First-principles data

We ran optB88-vdW//rev-vdW-DF2 on HCO on C2H5/Ru(0001) at a precoverage of 4.9 C2H5/nm² (supercell area of 1.02 nm²) (remark: the same calculation in rev-vdW-DF2 missed its lab check on clean surfaces; an adsorbed state may be short-lived; the layer has a lower arrangement that the search missed; the search may have missed a lower arrangement of the layer) and found that its shift in adsorption energy vs. the clean surface (positive if weaker) is 0.08 eV.
When (CH3)3CNH2 adsorbed on Mo(110) precovered with 1.1 PhMe per nm² (supercell area of 1.75 nm²) is calculated with rev-vdW-DF2 (remark: this method missed its lab check on clean surfaces; the clean surface's cell may differ in width), the shift in adsorption energy vs. the clean surface (positive if weaker) is 0.14 eV.